formula & space group & system & theory & remark & result \\
\hline
A15 tungsten & - & Ti$_\text{W}$ center (14-fold site), with 12.5% titanium & DFT-r2SCAN & - & density of states within about 0.4 eV of the Fermi energy 0.629 states/eV per atom \\
Ti7PtC5 & Cm & close pair & DFT-r2SCAN & - & minimum Pt–Pt separation 3.277 Å \\
KNO2 & P21/c & (001) surface, 10.1 Å film & DFT-r2SCAN & - & specific surface energy 0.14 J m-2 \\
Ti$_{2}$VMo$_{2}$(0001) & R$\bar{3}$m & film 13.5 angstroms in thickness & DFT-HSE06 & doubtful: it includes the strain energy of another functional's geometry & specific surface energy 2.53 J m-2 \\
ScNbGe & P4/nmm & (001) surface, 22.1 Å film & DFT-HSE06 & - & E$_{vac}$ − E$_{F}$ 2.58 eV \\
NiCu$_{5}$Al$_{6}$(010) & Cmmm & film 6.2 angstroms in thickness & DFT-r2SCAN & - & E$_{vac}$ − E$_{F}$ 4.71 eV \\
BaHfWN$_{4}$(100) & P2$_{1}$/m & film 10.8 angstroms in thickness & DFT-HSE06 & - & electron affinity (EA) 2.98 eV \\
Sb$_{2}$AsS$_{2}$ & C2/m & Sn$_\text{As}$ center, 1 out of 6 & rVV10 & - & density of states within about 0.4 eV of the Fermi energy 0.190 states/eV per atom \\
TiSnSe4 & P2/c & sheet, 2 layers & DFT (LDA) & - & IP 5.94 eV \\
PtAg3 & Pm-3m & - & BEEF-vdW & - & density of states within about 0.4 eV of the Fermi energy 0.312 states/eV per atom \\
Al$_{6}$As$_{5}$Sb & P$\bar{4}$m2 & Sn$_\text{Al}$ center (site 3 of 3), 1 out of 12 & DFT-HSE06 & - & substitution energy E$_{sub}$ 1.83 eV \\
Ta$_{3}$W$_{2}$Al$_{6}$ & Cmmm & - & DFT-PBEsol & - & volume per atom 15.7 Å³/atom \\